Task: estimate the r²SCAN result for CuPO4 in Pnma, orthorhombic.
Answer: magnetization M 0.00 μB/atom

Q: What does HSE give for C8H6N4OS in P-1, triclinic?
A: The calculated band gap E_g is 3.71 eV.